Crystal	Symmetry	Case	Functional	Remark	Result
MgO4Sn2Zn	Imm2	3 GPa	LDA	doubtful	hole mass (harmonic mean over directions) 0.334 m_e
elemental silicon	-	two-dimensional crystal	PBE+D3(BJ)	-	work function 4.59 eV